{"formula": "Sr16MoSi7O32", "sg": "P1", "xc": "r2SCAN0", "calculated VBM–CBM gap [eV]": 4.2}